We ran HISS on an O-vacancy defect near the Hf0.5Zr0.5O2(100) (orthorhombic)/Al2O3 (amorphous) interface (a-Al2O3 side, 3.9 Å from interface 2, site with 3 Al nearest neighbors) (remark: one site in one model; shallow levels aren't counted; a nearby site is lower; a lower state of another sort isn't counted; includes a wider rearrangement of the stack; a lower structure may be missing) and found that its equilibrium defect charge state for EF at the orthorhombic Hf0.5Zr0.5O2 VBM is 2 e and its preferred charge state with EF at the bottom of the conduction band of orthorhombic Hf0.5Zr0.5O2 is 0.00 e.